First-principles data

formula	symmetry	case	functional	remark	isotropic hyperfine constant a(²⁹Si) [MHz]	²⁹Si anisotropic hyperfine parameter b (with A∥ = a + 2b) [MHz]
low quartz (silicon(IV) oxide)	-	vacancy–Zr defect pair (v_{Si}–Zr_{Si}), charge -1, spin 1/2, about C1 symmetry, nucleus: Si with 4 O at 1.61 Å, 3.26 Å from the atom with the most spin	hybrid DFT (HSE06)	the isotropic part lacks core polarization	0.32	-0.34
elemental silicon (Si)	-	Fe–B defect pair (Fe_{i}–B_{Si}), charge +1, spin 2, about Cs symmetry, nucleus: Si with 4 Si at 2.37 to 2.45 Å and 1 Fe at 2.49 Å, 2.49 Å from the atom with the most spin	hybrid DFT (HSE06)	the isotropic part lacks core polarization	-5.11	-1.07
β-Si3N4	P63/m	Si on N's site, charge +2, spin 1/2, on the N site with 3 Si at a mean 1.73 Å, about C1 symmetry, nucleus: Si with 3 N at 1.70 to 1.72 Å and 1 Si at 2.22 Å, 2.22 Å from the atom with the most spin	PBEsol on HSE06 geometries	the isotropic part lacks core polarization	-16.1	-4.23
4H-carborundum	#186	O–O defect pair (O_{i}–O_{i}), 4H polytype, charge +1, spin 1/2, about Cs symmetry, nucleus: Si with 1 O at 1.71 Å and 3 C at 1.84 to 1.86 Å, 2.53 Å from the atom with the most spin	PBEsol on HSE06 geometries	this charge is never the stable one; the isotropic part lacks core polarization	-35.1	-0.91